DFT results

DFT (r2SCAN) gives MgZn2Cd3S2Se4 in Cm, monoclinic a formation enthalpy of -0.93 eV per atom.
DFT (r2SCAN) predicts that In5AlN3As3 in Cm, monoclinic has a unit-cell edge length a of 14.57 Å, a b lattice parameter of 3.881 Å and a lattice constant c of 8.784 Å.
hybrid DFT (HSE06) predicts that Fe2Co2Al7(1 0 0) in C2/m, monoclinic (8.9 Å film) has a magnetization M of 0.64 μB per atom.
DFT (LDA) gives a free-standing 2D crystal of MoSTe in Imm2, orthorhombic (1 layer) an electron affinity (EA) of 4.26 eV.
mTASK gives a free-standing 2D crystal of CoFCl in P21/m, monoclinic (1 layer) a VBM depth below vacuum of 6.39 eV.
DFT (LDA) gives Y3AgPd2Si2Ge in Amm2, orthorhombic (remark: doubtful: it includes the strain energy of another functional's geometry) a formation enthalpy of -0.90 eV per atom.
MS2 gives Mg6ZnInGa in P-62c, hexagonal (remark: doubtful: it includes the strain energy of another functional's geometry) a ΔE_mix vs. P-62m Mg6ZnGa2 and P-62m Mg6ZnIn2 of 4.846 meV atom⁻¹.
r2SCAN+SOC gives Ca4Pt3 in R-3m, rhombohedral a mean density of states in a window of roughly ±0.2 eV centred on E_F of 0.327 states/eV per atom.
optPBE-vdW predicts that HfTiZr2Se2Te6 in P1, triclinic (remark: doubtful: it includes the strain energy of another functional's geometry) has a ΔE_mix vs. Cm HfZrSeTe3 and Cm TiZrSeTe3 of 2.553 meV atom⁻¹.
PBEsol+DMFT gives Co3Zn(11-20) in P-6m2, hexagonal (3.8 Å film) a largest lasting magnetic moment of any d shell in the paramagnetic regime of 1.514 μ_B, a largest instantaneous d-electron local moment of 1.844 μ_B and a mass enhancement factor of 4.033.
PET-OMat-S (machine-learned potential) predicts that KGeVCl6 in P312, trigonal has a volume of 29.3 A^3/atom.
SOGGA11 predicts that the Y_Sc defect in thortveitite-type scandium pyrogermanate (1 in 6) (remark: doubtful: it includes the strain energy of another functional's geometry) has a substitution energy of -0.46 eV.
SevenNet-l3i5 (machine-learned potential) predicts that the neutral Si_Au defect (site 1 of 3) in La2Au4Al3Si in P-4m2, tetragonal (30-atom cell, from the pure elements) has a defect formation enthalpy ΔH_f of 0.43 eV.
DFT (PBEsol) predicts that the Ga_Zn defect (site 2 of 3) in MgZnSe2 in P1, triclinic (1 in 6) (remark: doubtful) has a total spin magnetic moment of the cell of 0.333 μ_B and a maximum site-projected spin moment of 0.079 μ_B.
HSE03 gives MgScZr2(1 1 0) in P4mm, tetragonal (6.7 Å film) a mean density of states in a window of roughly ±0.2 eV centred on E_F of 1.126 states/eV per atom.
HSE06+D3 predicts that a sheet of NaH2I in P21/m (2 layers) (remark: doubtful: the cell may not be fully relaxed) has a calculated smallest direct gap of 5.502 eV.
DFT (r2SCAN) gives K substituting for Cs in CsPbAs in Cm (1 in 12) a substitution energy of 0.10 eV.
HLE16 predicts that the neutral F_i defect in Na3BS3 (sodium orthothioborate) in C2/c, monoclinic (28-atom cell) (remark: doubtful: the moment doesn't fit the electron count, so bands are partly filled on this k-mesh) has a calculated maximum bandgap in the neighbourhood of the Fermi energy of 3.362 eV and a calculated gap between the highest occupied and lowest unoccupied levels of 0.000 eV.
DFT (r2SCAN) predicts that the neutral V_La defect (next to 12 Cu and 4 La) in La3Cu8Zn in P3m1, trigonal (36-atom cell) has an avg. 1NN radial relaxation around the defect (+ outward, − inward) of 0.006 Å and a maximum atomic displacement in the host lattice of 0.623 Å.
DFT (r2SCAN) gives Ir4SbAs3Te4 in P1, triclinic (remark: doubtful) a hole effective mass (harmonic mean over directions) of 0.326 mₑ.
DFT (PBEsol) gives the neutral V_Sc defect (site 2 of 4) in Sc5Al3N8 in P2/m, monoclinic (32-atom cell) a calculated maximum bandgap in the neighbourhood of the Fermi energy of 0.841 eV and a calculated gap between the highest occupied and lowest unoccupied levels of 0.000 eV.
DFT (PBEsol) gives CsNa2TaS4 in I-42m a lowest zone-center optical phonon frequency (negative if imaginary) of 51.61 cm-1.
DFT (r2SCAN) predicts that IrRh2CoAl4(11-20) in R-3m, rhombohedral (4.2 Å film) has a mean density of states in a window of roughly ±0.2 eV centred on E_F of 0.530 states/eV per atom, a spin polarization near E_F of -5.07 % and a maximum site-projected spin moment of 1.714 μ_B.
r2SCAN+D3(BJ) predicts that As substituting for Te in MgTe in R-3m (1 in 14) has a total spin magnetic moment of the cell of 1 μ_B and a maximum site-projected spin moment of 0.376 μ_B.
TM gives the Pb_Ru defect in Lu2Ru2O7 in Fd-3m, cubic (1 in 8) (remark: doubtful) a mean density of states in a window of roughly ±0.4 eV centred on E_F of 0.268 states/eV per atom, a spin polarization near E_F of -26.86 %, a total spin magnetic moment of the cell of 3.99 μ_B and a maximum site-projected spin moment of 1.490 μ_B.
hybrid DFT (HSE06) gives the Rh_Pt defect (site 2 of 2) in HfSnPt2Se8 in P2/m, monoclinic (1 in 4) a calculated maximum bandgap in the neighbourhood of the Fermi energy of 0.642 eV and a calculated gap between the highest occupied and lowest unoccupied levels of 0.000 eV.
r2SCAN+SOC gives the Ga_In defect (12-fold site) in Sc3Rh2In4 in P-6, hexagonal (1 in 12) a mean density of states in a window of roughly ±0.4 eV centred on E_F of 0.506 states/eV per atom.
RS-DDH predicts that the Te_I defect (site 1 of 2) in CsRb2YI6 in R3, rhombohedral (1 in 18) (remark: doubtful) has a calculated maximum bandgap in the neighbourhood of the Fermi energy of 2.919 eV.
PET-MAD-S 1.6+D3(BJ) (machine-learned potential) predicts that Al2BP2As(1 0 0) in I-4m2, tetragonal (9.1 Å film) has a surface formation energy of 1.04 J/m2.
optB88-vdW predicts that Cs2PbCl2IBr in Fmm2, orthorhombic has a volume of 41.0 A^3/atom.
MACE-MPA-0 (machine-learned potential) predicts that the Mo_Nb defect (site 2 of 2) in NbIr in Pmma, orthorhombic (1 in 12) has a substitution energy of 0.48 eV.
DFT (PBEsol) predicts that the Ru_Ti defect in karrooite (magnesium dititanate) (1 in 12) (remark: doubtful: two programs disagree under PBEsol) has a maximum site-projected spin moment of 1.124 μ_B.